HSE06 ΔSCF on r²SCAN+rVV10 geometries gives a surface Al atom (bonded to 4 O and F, and to O of the adsorbate; 1.9 Å below the adsorbate-free surface's top heavy atom) beside intact adsorbed N2O on F-terminated amorphous Al2O3 (7.2 F nm⁻²) (coverage 0.90 per nm²) (remark: its lab check passed, but had no case like this; one small patch, and a learned potential made the glass; the surface is metastable, as it has a lower form; its calibration, in a metal, may not carry over) an Al 2p3/2 BE (vs. E_vac of the adsorbate-free surface, one-point calibration to experiment) of 82.05 eV.